Q: What does transition-state theory on r2SCAN+rVV10 give for the reaction Si-C + NH3 → Si-NH2 + H-C of one molecule with one Si-C bond in SiOCN glass (H atomic fraction 11%, model stoichiometry Si40O40N18C10H14) (at one 1.89 Å bond picked for a low transition state, with the attacked Si bonded to 2 O, 1 N and 1 C, and the leaving C to 2 H and 2 Si at angles of 101°, 111° and 118° to the bond) (remark: not checked against measurements; the glass is a bond-switching model; no tunnelling or back reaction)?
A: The log10 of the pre-exponential factor in s⁻¹ at 25 °C, including the zero-point contribution is 12.4, the lg k at 400 °C (rate constant k in s⁻¹, reactant molecule already beside the bond) is 2.6, the common logarithm of the rate per bond in s⁻¹ at sorption equilibrium with 1 bar of gas at 400 °C is -3.6, the log10 of the pre-exponential factor in s⁻¹ at 400 °C, including the zero-point contribution is 12.0, the lg k at 900 °C (rate constant k in s⁻¹, reactant molecule already beside the bond) is 6.4 and the common logarithm of the rate per bond in s⁻¹ at sorption equilibrium with 1 bar of gas at 900 °C is 0.2.

Task: estimate the transition-state theory on r2SCAN+rVV10 result for the reaction Si-O + NH3 → Si-NH2 + H-O of one molecule with one Si-O bond in a-SiO2 with OH:Si = 1:6 (Si36O75H6 cell) (at one 1.62 Å bond picked for a low product, with the attacked Si bonded to 4 O, and the leaving O to 2 Si at an angle of 152° to the bond) (remark: not checked against measurements; the glass is a bond-switching model; rough, as the saddle's unstable mode wasn't resolved; no tunnelling or back reaction).
Answer: log10 of the pre-exponential factor in s⁻¹ at 25 °C, including the zero-point contribution 11.5, lg k at 400 °C (rate constant k in s⁻¹, reactant molecule already beside the bond) 0.1, common logarithm of the rate per bond in s⁻¹ at sorption equilibrium with 1 bar of gas at 400 °C -1.4, log10 of the pre-exponential factor in s⁻¹ at 400 °C, including the zero-point contribution 11.4, lg k at 900 °C (rate constant k in s⁻¹, reactant molecule already beside the bond) 4.8 and common logarithm of the rate per bond in s⁻¹ at sorption equilibrium with 1 bar of gas at 900 °C 1.2

Task: estimate the transition-state theory on r2SCAN+rVV10 result for the reaction Si-O + NH3 → Si-NH2 + H-O of one molecule with one Si-O bond in porous low-k organosilicate glass (SiCOH) with two methyl groups per three Si atoms (simulated as Si27C18O45H54) (at one 1.62 Å bond picked as typical, with the attacked Si bonded to 3 O and 1 C, and the leaving O to 2 Si at an angle of 141° to the bond) (remark: not checked against measurements; the glass is a bond-switching model; no tunnelling or back reaction).
Answer: log10 of the pre-exponential factor in s⁻¹ at 25 °C, including the zero-point contribution 12.1, lg k at 400 °C (rate constant k in s⁻¹, reactant molecule already beside the bond) -2.8, common logarithm of the rate per bond in s⁻¹ at sorption equilibrium with 1 bar of gas at 400 °C -6.7, log10 of the pre-exponential factor in s⁻¹ at 400 °C, including the zero-point contribution 11.2, lg k at 900 °C (rate constant k in s⁻¹, reactant molecule already beside the bond) 2.8 and common logarithm of the rate per bond in s⁻¹ at sorption equilibrium with 1 bar of gas at 900 °C -1.4

Task: estimate the transition-state theory on r2SCAN+rVV10 result for the reaction Si-C + H2O → Si-OH + H-C of one molecule with one Si-C bond in hydrogenated amorphous silicon carbonitride (SiCN:H) with 39% H (modelled as Si36N22C28H54) (at one 1.9 Å bond picked as typical, with the attacked Si bonded to 1 N and 3 C, and the leaving C to 1 H and 3 Si at angles of 104°, 110° and 121° to the bond) (remark: not checked against measurements; the glass is a bond-switching model; no tunnelling or back reaction).
Answer: log10 of the pre-exponential factor in s⁻¹ at 900 °C, including the zero-point contribution 12.9

Q: What does transition-state theory on r2SCAN+rVV10 give for the reaction Si-O + HF → Si-F + H-O of one molecule with one Si-O bond in non-crystalline SiO2 of normal mass density from a bond-switching simulation (at one 1.63 Å bond picked as typical, with the attacked Si bonded to 4 O, and the leaving O to 2 Si at an angle of 130° to the bond) (remark: not checked against measurements; the glass is a bond-switching model; no tunnelling or back reaction)?
A: The log10 of the pre-exponential factor in s⁻¹ at 900 °C, including the zero-point contribution is 12.2.

Q: What does transition-state theory on r2SCAN+rVV10 give for the reaction Si-CH3 + H2O → Si-OH + CH4 of one molecule with one Si-CH3 bond in OSG network (SiCOH) of composition Si30C10O55H30 with a third as many CH3 groups as silicon atoms (at one 1.83 Å bond picked for a low transition state, with the attacked Si bonded to 3 O and 1 C, and the leaving C to 3 H and 1 Si at angles of 110°, 111° and 112° to the bond) (remark: not checked against measurements; the glass is a bond-switching model; no tunnelling or back reaction)?
A: The log10 of the pre-exponential factor in s⁻¹ at 900 °C, including the zero-point contribution is 12.9.

Task: estimate the transition-state theory on r2SCAN+rVV10 result for the reaction Si-H + H2O → Si-OH + H2 of one molecule with one Si-H bond in a-SiC:H with 42 at.% H (modeled as Si40C44H60) (at one 1.49 Å bond picked for a low transition state, with the attacked Si bonded to H at 1.49, C at 1.85, C at 1.93 and C at 1.97 Å, and the leaving H to 1 Si) (remark: not checked against measurements; the glass is a bond-switching model; no tunnelling or back reaction).
Answer: log10 of the pre-exponential factor in s⁻¹ at 900 °C, including the zero-point contribution 12.7

Task: estimate the transition-state theory on r2SCAN+rVV10 result for the reaction Si-O + H2O → Si-OH + H-O of one molecule with one Si-O bond in fluorosilicate glass (SiOF) with 7% F (modelled as Si36F8O68) (at one 1.62 Å bond picked for a low transition state, with the attacked Si bonded to 1 F and 3 O, and the leaving O to 2 Si at an angle of 135° to the bond) (remark: not checked against measurements; the glass is a bond-switching model; no tunnelling or back reaction).
Answer: log10 of the pre-exponential factor in s⁻¹ at 25 °C, including the zero-point contribution 12.5, lg k at 400 °C (rate constant k in s⁻¹, reactant molecule already beside the bond) 4.0, common logarithm of the rate per bond in s⁻¹ at sorption equilibrium with 1 bar of gas at 400 °C 0.4, log10 of the pre-exponential factor in s⁻¹ at 400 °C, including the zero-point contribution 11.6, lg k at 900 °C (rate constant k in s⁻¹, reactant molecule already beside the bond) 6.9 and common logarithm of the rate per bond in s⁻¹ at sorption equilibrium with 1 bar of gas at 900 °C 2.4

Task: estimate the transition-state theory on r2SCAN+rVV10 result for the reaction Si-H + HF → Si-F + H2 of one molecule with one Si-H bond in amorphous hydrogenated silicon-rich nitride (SiN:H) with 13 atomic percent hydrogen (simulation cell Si52N56H16) (at one 1.48 Å bond picked as typical, with the attacked Si bonded to 1 H, 2 N and 1 Si, and the leaving H to 1 Si) (remark: not checked against measurements; the glass is a bond-switching model; no tunnelling or back reaction).
Answer: log10 of the pre-exponential factor in s⁻¹ at 25 °C, including the zero-point contribution 13.6, lg k at 400 °C (rate constant k in s⁻¹, reactant molecule already beside the bond) -2.4, common logarithm of the rate per bond in s⁻¹ at sorption equilibrium with 1 bar of gas at 400 °C -3.7, log10 of the pre-exponential factor in s⁻¹ at 400 °C, including the zero-point contribution 13.1, lg k at 900 °C (rate constant k in s⁻¹, reactant molecule already beside the bond) 4.1 and common logarithm of the rate per bond in s⁻¹ at sorption equilibrium with 1 bar of gas at 900 °C 0.4

Task: estimate the transition-state theory on r2SCAN+rVV10 result for the reaction Si-N + HF → Si-F + H-N of one molecule with one Si-N bond in SiBCN glass (H atomic fraction 8%, model stoichiometry Si28B24N54C8H10) (at one 1.83 Å bond picked for a low product, with the attacked Si bonded to 3 N and 1 C, and the leaving N to 1 B and 2 Si at angles of 97° and 127° to the bond) (remark: not checked against measurements; the glass is a bond-switching model; no tunnelling or back reaction).
Answer: log10 of the pre-exponential factor in s⁻¹ at 25 °C, including the zero-point contribution 13.8, log10 of the pre-exponential factor in s⁻¹ at 400 °C, including the zero-point contribution 13.0 and log10 of the pre-exponential factor in s⁻¹ at 900 °C, including the zero-point contribution 12.8

Task: estimate the transition-state theory on r2SCAN+rVV10 result for the reaction B-O + NH3 → B-NH2 + H-O of one molecule with one B-O bond in borophosphosilicate glass (BPSG) with 3 B and 2 P atoms per 14 Si atoms (Si28B6P4O75 cell) (at one 1.37 Å bond picked for a low transition state, with the attacked B bonded to 3 O, and the leaving O to 1 B and 1 Si at an angle of 144° to the bond) (remark: not checked against measurements; the glass is a bond-switching model; other bonds change too; the highest of 3 saddles; rough, as the saddle's unstable mode wasn't resolved; no tunnelling or back reaction).
Answer: log10 of the pre-exponential factor in s⁻¹ at 900 °C, including the zero-point contribution 12.8

Task: estimate the transition-state theory on r2SCAN+rVV10 result for the reaction Si-H + NH3 → Si-NH2 + H2 of one molecule with one Si-H bond in Si44N62H26 model of a-SiN:H with 20% hydrogen content (at one 1.49 Å bond picked for a low product, with the attacked Si bonded to 1 H and 3 N, and the leaving H to 1 Si) (remark: not checked against measurements; the glass is a bond-switching model; no tunnelling or back reaction).
Answer: log10 of the pre-exponential factor in s⁻¹ at 25 °C, including the zero-point contribution 12.6, lg k at 400 °C (rate constant k in s⁻¹, reactant molecule already beside the bond) -8.5, common logarithm of the rate per bond in s⁻¹ at sorption equilibrium with 1 bar of gas at 400 °C -9.5, log10 of the pre-exponential factor in s⁻¹ at 400 °C, including the zero-point contribution 11.4, lg k at 900 °C (rate constant k in s⁻¹, reactant molecule already beside the bond) -0.3 and common logarithm of the rate per bond in s⁻¹ at sorption equilibrium with 1 bar of gas at 900 °C -3.1

Q: What does transition-state theory on r2SCAN+rVV10 give for the reaction Si-H + HF → Si-F + H2 of one molecule with one Si-H bond in hydrogenated amorphous silicon carbonitride (SiCN:H) with 21% H (modelled as Si46N32C26H28) (at one 1.47 Å bond picked for a low transition state, with the attacked Si bonded to 1 H, 2 N and 1 C, and the leaving H to 1 Si) (remark: not checked against measurements; the glass is a bond-switching model; other bonds change too; the highest of 3 saddles; the H passes by way of another atom; a higher saddle may lie on the way; no tunnelling or back reaction)?
A: The log10 of the pre-exponential factor in s⁻¹ at 25 °C, including the zero-point contribution is 13.8, the log10 of the pre-exponential factor in s⁻¹ at 400 °C, including the zero-point contribution is 13.1 and the log10 of the pre-exponential factor in s⁻¹ at 900 °C, including the zero-point contribution is 12.9.

Q: What does transition-state theory on r2SCAN+rVV10 give for the reaction P-O + H2 → P-H + H-O of one molecule with one P-O bond in P-doped amorphous SiO2 (PSG) with eight Si atoms for every P atom (simulation cell Si32P4O74) (at one 1.59 Å bond picked as typical, with the attacked P bonded to 4 O, and the leaving O to 2 P at an angle of 133° to the bond) (remark: not checked against measurements; the glass is a bond-switching model; the highest of 2 saddles; the H passes by way of another atom; a higher saddle may lie on the way; no tunnelling or back reaction)?
A: The log10 of the pre-exponential factor in s⁻¹ at 25 °C, including the zero-point contribution is 10.9, the lg k at 400 °C (rate constant k in s⁻¹, reactant molecule already beside the bond) is -7.4, the common logarithm of the rate per bond in s⁻¹ at sorption equilibrium with 1 bar of gas at 400 °C is -11.7, the log10 of the pre-exponential factor in s⁻¹ at 400 °C, including the zero-point contribution is 10.9, the lg k at 900 °C (rate constant k in s⁻¹, reactant molecule already beside the bond) is 0.2 and the common logarithm of the rate per bond in s⁻¹ at sorption equilibrium with 1 bar of gas at 900 °C is -4.0.

Q: What does transition-state theory on r2SCAN+rVV10 give for the reaction Si-CH3 + NH3 → Si-NH2 + CH4 of one molecule with one Si-CH3 bond in OSG (SiCOH) with one methyl group per Si atom (modeled as Si22C22O33H66) (at one 1.84 Å bond picked for a low transition state, with the attacked Si bonded to 3 O and 1 C, and the leaving C to 3 H and 1 Si at angles of 111°, 111° and 112° to the bond) (remark: not checked against measurements; the glass is a bond-switching model; no tunnelling or back reaction)?
A: The log10 of the pre-exponential factor in s⁻¹ at 25 °C, including the zero-point contribution is 13.9, the lg k at 400 °C (rate constant k in s⁻¹, reactant molecule already beside the bond) is -2.2, the common logarithm of the rate per bond in s⁻¹ at sorption equilibrium with 1 bar of gas at 400 °C is -6.7, the log10 of the pre-exponential factor in s⁻¹ at 400 °C, including the zero-point contribution is 12.7, the lg k at 900 °C (rate constant k in s⁻¹, reactant molecule already beside the bond) is 3.8 and the common logarithm of the rate per bond in s⁻¹ at sorption equilibrium with 1 bar of gas at 900 °C is -1.2.

Q: What does transition-state theory on r2SCAN+rVV10 give for the reaction Si-N + H2O → Si-OH + H-N of one molecule with one Si-N bond in amorphous Hf2Si2O5N2 (at one 1.69 Å bond picked as typical, with the attacked Si bonded to 3 O and 1 N, and the leaving N to 2 Si and 1 Hf at angles of 121° and 139° to the bond) (remark: not checked against measurements; a learned potential made the glass; other bonds change too; includes the molecule's move from another atom, where it may react more easily; the attacked bond doesn't fully break; no tunnelling or back reaction)?
A: The log10 of the pre-exponential factor in s⁻¹ at 25 °C, including the zero-point contribution is 15.2, the log10 of the pre-exponential factor in s⁻¹ at 400 °C, including the zero-point contribution is 14.1 and the log10 of the pre-exponential factor in s⁻¹ at 900 °C, including the zero-point contribution is 13.8.

Q: What does transition-state theory on r2SCAN+rVV10 give for the reaction Si-C + H2 → Si-H + H-C of one molecule with one Si-C bond in hydrogen-free a-SiOC containing 9 at.% carbon (Si42C10O64 cell) (at one 1.98 Å bond picked for a low transition state and for a low product, with the attacked Si bonded to 3 O and 1 C, and the leaving C to 4 Si at angles of 108°, 108° and 120° to the bond) (remark: not checked against measurements; the glass is a bond-switching model; other bonds change too; no tunnelling or back reaction)?
A: The log10 of the pre-exponential factor in s⁻¹ at 25 °C, including the zero-point contribution is 9.3, the lg k at 400 °C (rate constant k in s⁻¹, reactant molecule already beside the bond) is -4.4, the common logarithm of the rate per bond in s⁻¹ at sorption equilibrium with 1 bar of gas at 400 °C is -7.2, the log10 of the pre-exponential factor in s⁻¹ at 400 °C, including the zero-point contribution is 9.7, the lg k at 900 °C (rate constant k in s⁻¹, reactant molecule already beside the bond) is 1.6 and the common logarithm of the rate per bond in s⁻¹ at sorption equilibrium with 1 bar of gas at 900 °C is -1.3.